{"formula": "InGaZnO4 in a low-density amorphous state at 5.53 g/cm³", "case": "O atom (bonded to 1 In and 3 Zn; 3.92 Å from the defect) at an O vacancy (charge +2; the missing O was bonded to 1 Ga and 2 Zn; nearest metals Zn at 2.2 Å, Ga at 2.3 Å, Zn at 2.5 Å, Zn at 3.1 Å and Ga at 3.7 Å)", "xc": "r2SCAN", "remark": "not checked against measurements; a learned potential made the glass; without the cell's charged background, about 0.2 eV higher per unit of positive charge; with the core hole its sign may differ", "initial-state O 1s core-level shift (CLS) from the mean O binding energy in the defect-free film [eV]": -0.01, "O 1s binding energy shift without final-state effects, relative to the same atom in the absence of the defect [eV]": -0.01}